Simulation summary

An F atom (bonded to Ti, and to Ru of the surface; one of 2 alike) of intact adsorbed TiF4 on Ru(0001), with a quarter layer of O in hcp hollows (2×2) (coverage 0.99 per nm²) was studied in r²SCAN+rVV10 (remark: a bond of the surface opens), where its bond length F-Ti equals 1.98 Å, its bond length F-Ru (to the surface) equals 2.09 Å and its height above the adsorbate-free surface's top heavy atom equals 0.9 Å.